First-principles data

Crystal; Symmetry; Case; measured; Functional; E_vac − EF [eV]
SrAg₂; Imma, orthorhombic; (110) surface plane, 4.0 Å thin film; -; DFT-PBE; 2.28
rutile tungsten(IV) oxide; P4₂/mnm, tetragonal; (001) surface plane, 6.7 Å thin film; WO2 (P21/c): work function 4.95 eV; DFT-PBEsol; 4.05
AgCuAl; Imm2, orthorhombic; (100) surface plane, 7.6 Å thin film; -; DFT-r2SCAN; 4.16
Al₂Cu; P3̄m1, trigonal; (0001) surface plane, 18.7 Å thin film; -; optB88-vdW; 4.34
RhPtAl₂; P4/mmm, tetragonal; (110) surface plane, 4.4 Å thin film; -; DFT-r2SCAN; 4.96
T′-lanthanum copper oxide; I4/mmm, tetragonal; (100) surface plane, 4.0 Å thin film; -; DFT-PBEsol; 4.49
WMoSi₄; Cmmm, orthorhombic; (100) surface plane, 4.5 Å thin film; -; DFT-r2SCAN; 4.23
La₂MnGa₆; -; (111) thin film, ~10 Å thick, indexed on the ordered crystal's axes, outermost Ga replaced by Al; -; DFT-PBEsol; 3.97